First-principles data

Sr2(CN2)F2 [P-3m1], (01-13) surface
functional: r2SCAN+rVV10
surface energy σ: 0.66 J/m²

columbite-type NiO₆V₂(310) surface
functional: r2SCAN+U
surface energy σ: 0.80 J/m²